DFT results

Compound	Space group	Theory	Energy of formation [eV per atom]
tetragonal Fe₃PdNi₁₂	P4/mmm, no. 123	GGA-PBEsol	-0.05